With DD-RSH-CAM, we obtain for BeSiN2 (P-4m2, no. 115) a theoretical difference between the lowest direct and fundamental band gaps (E_dir − Eg) in DD-RSH-CAM of 0.19 eV.

Calculations on Sr11O8 (R-3m) with r2SCAN+rVV10 yield a magnetic moment of 0.00 μB/atom.

With r2SCAN+U, we obtain for wolframite-type FeVO4 (P2/c) a minimum optical phonon frequency at q = 0 of 118 cm⁻¹.

Calculations on Ge4Te3Se (Pm, no. 6) with r2SCAN+rVV10 yield a theoretical bandgap energy of 0.48 eV.

With r²SCAN, we obtain for Sr2AlIrAsO3 (P4/nmm) a formation energy of -2.42 eV/atom.

Calculations on W2Tc4Be (I4/mmm, no. 139) with a learned potential, on a structure that the potential relaxed and DFT didn't yield a volume after relaxation with a machine-learning interatomic potential instead of DFT of 13.99 Å³/atom, a MLFF formation energy E_form of the MLFF-optimised structure without DFT re-optimisation of 0.010 eV/atom and a MLIP energy above competing phases (MLIP-relaxed structure, no DFT relaxation) of 124 meV atom⁻¹.

With phonons alone in r2SCAN, at 300 K, we obtain for Al2B3 (R-3m, no. 166) an electron λ_mfp (300 K, r2SCAN, any SOC correction applied) of 19.1 nm and an electron-phonon resistivity ρe-ph at room temperature of 6.72 μΩ cm.

Calculations on CsGa3Se5 (P2_1/c, no. 14) with r2SCAN+rVV10 yield a bulk modulus K of 21 GPa.